crystal	symmetry	functional	formation energy from the elements [eV per atom]
AuSnBi	P3m1	r²SCAN	-0.01
Na6In2As3P	Cm	PET-OMat-S (machine-learned potential)	-0.40